Calculated properties

* Be-substituted AlAs (F-43m, 1.56% Be occupancy on the Al site, 3.4×10²⁰ cm⁻³), periodic array of neutral dopants, at the undoped r2SCAN lattice, no spin-orbit coupling: LAK on r2SCAN geometries (remark: not checked against measurements) Fermi level below the valence band edge (undoped host with as many holes in jellium) 0.092 eV
* PtAl2 (Fm-3m), fluorite-type structure, under a constant hydrostatic tension of 2 GPa, in shear on (001) along [110], other stresses relaxed, stress and strain counted from the hydrostatic state: DFT-r2SCAN distance between the Al-Al neighbours that the load stretches most (at 0% shear strain) 2.964 Å, distance between the Al-Al neighbours that the load stretches most (at 1.4% shear strain) 2.981 Å, distance between the Al-Al neighbours that the load stretches most (at 3.5% shear strain) 3.009 Å, distance between the Al-Al neighbours that the load stretches most (at 7% shear strain) 3.057 Å, distance between the Al-Al neighbours that the load stretches most (at 10.5% shear strain) 3.112 Å